an interstitial O2 molecule in amorphous InGaZnO4 (cooled at 270 K/ps), mean over sites beside voids
functional: DFT-HSE06
remark: a learned potential made the glass; not checked against measurements, and a related check on crystals missed
charge-state transition level (2-/0) under the CBM: 0.57 eV
charge-state transition level (-/0) under the CBM: 0.76 eV
charge-state transition level (2-/-) under the CBM: 0.36 eV

an O vacancy in amorphous In-Ga-Zn oxide (In:Ga:Zn = 1:1:4), mean over 5 sites with 4 Zn around the O site
functional: DFT-HSE06
remark: a learned potential made the glass; not checked against measurements; the RPA puts such levels lower in energy; some of its traps are shallow in r2SCAN, and may ionise in a larger cell
charge-state transition level (0/2+) under the CBM: -0.08 eV
energy separation E$_C$ − E$_T$ for the +2/0 transition, each charge state having made any downhill hop: -0.32 eV
E$_c$ − E$_t$(+2/0), both charges kept at one site: 0.24 eV

vacancy of N beside a vacancy of N in free-standing monolayer h-BN
functional: r2SCAN+rVV10+SOC
remark: the conduction band edge is a weakly bound state; such values missed their lab check
charge-state transition level (+/2+) under the CBM: 6.82 eV
charge-state transition level (0/+) under the CBM: 4.85 eV
charge-state transition level (-/0) under the CBM: 1.37 eV

F on O's site in amorphous Ga-Zn oxide (Ga:Zn = 1:1), at an O site originally bonded to Ga at 1.91 Å, Zn at 1.98 Å, Zn at 2.00 Å, Zn at 2.02 Å
functional: HSE06 (relaxed in HSE06)
remark: a learned potential made the glass; not checked against measurements; one site in one model
charge-state transition level (-/+) under the CBM: -0.68 eV

O-site Cl dopant in amorphous InGaZnO (In/Ga/Zn = 1/3/6), where the host O had one 1.84 Å bond to Ga and three bonds to Zn of 1.99, 2.01 and 2.07 Å
functional: DFT-HSE06
remark: a learned potential made the glass; not checked against measurements; one site in one model
charge-state transition level (-/+) under the CBM: -0.63 eV

O vacancy in a-In$_2$O$_3$, 180-atom supercell, sample 4
functional: DFT-HSE06
remark: a learned potential made the glass; not checked against measurements; the RPA puts such levels lower in energy; corrected for the glass's own relaxation
thermodynamic (+2/0) level measured downwards from the conduction band minimum, with the site optimized separately for each charge state: -0.73 eV

an O vacancy in amorphous Ga-Zn oxide (Ga:Zn = 1:2), 156-atom sample no. 4
functional: DFT-HSE06
remark: a learned potential made the glass; not checked against measurements; the RPA puts such levels lower in energy
thermodynamic (+2/0) level measured downwards from the conduction band minimum, with the site optimized separately for each charge state: 0.07 eV

N on O's site in amorphous In-Ga-Zn oxide (In:Ga:Zn = 2:3:1), at an O site originally bonded to Ga at 1.85 Å, Ga at 2.02 Å, In at 2.09 Å
functional: DFT-r2SCAN
remark: a learned potential made the glass; not checked against measurements, and a related check on crystals missed; a single hole may be bound too weakly; one site in one model; includes a lasting rearrangement of the glass
charge-state transition level (-/0) under the CBM: 0.42 eV
charge-state transition level (-/0) referenced to the VBM: 1.17 eV